Computed values

Within r2SCAN+U, V4O3F9 (space group P1, #1) is found to have an electron effective mass of 12.00 m_e.
La3Au2Sn2 (space group C2/m, #12) was studied in r²SCAN, where its unscreened plasma energy of free electrons equals 2.59 eV, its least unscreened plasma energy over polarisations equals 2.12 eV, its lowest plasmon equals 12.09 eV, its sunlight absorbed by an opaque piece equals 49 %, its daylight through a 10 nm film equals 33 % and its width of hyperbolic range equals 0.00 eV.